Simulation summary

Compound  Space group  Case  Theory  Formation energy from the elements [eV/atom]  experiment
MgZnBe2Se4  Pc  -  r2SCAN+rVV10  -1.01  -
Zn<sub>2</sub>Sc<sub>3</sub>In<sub>5</sub>Sn<sub>2</sub>O<sub>18</sub>  No. 2  -  r²SCAN  -2.27  -
ThSiS4  I-42d  -  PBEsol  -1.32  -
silicon carbide  No. 143  -  r²SCAN  -0.24  SiC (cubic, F-43m): formation enthalpy -66.9 kJ/mol (298 K)
RbNa<sub>2</sub>Al<sub>4</sub>Ti<sub>6</sub>N<sub>13</sub>  No. 156  -  r2SCAN+rVV10  -1.53  -
LuYO<sub>2</sub>(O<sub>2</sub>)  No. 11  -  r2SCAN+rVV10  -3.27  -
indium β-alumina (InAl<sub>11</sub>O<sub>17</sub>)  -  -  r²SCAN  -3.15  -
stibiotantalite (TaSbO<sub>4</sub>)  -  -  HSE06  -2.27  -
KNa<sub>3</sub>Ga<sub>4</sub>Te<sub>8</sub>  No. 4  -  r²SCAN  -0.74  -
Ta<sub>6</sub>Ru<sub>6</sub>AsTe<sub>23</sub>  No. 8  -  r²SCAN  -0.40  -
Cs<sub>2</sub>WO(O<sub>2</sub>)F<sub>4</sub>  No. 1  -  r2SCAN+rVV10  -2.59  -
Li9Ni8Al19  P-31m  no spin  r²SCAN  -0.43  -
Na<sub>3</sub>CaCuMo<sub>3</sub>O<sub>12</sub>  No. 206  -  r²SCAN  -2.20  -
HgTiO3  R-3c  -  r2SCAN+U  -2.10  -
Ti<sub>4</sub>GaGe<sub>3</sub>Sb<sub>3</sub>Te  No. 115  -  PBEsol  -0.53  -
Pr<sub>2</sub>CuGe<sub>6</sub>H<sub>3</sub>  No. 12  -  r²SCAN  -0.27  -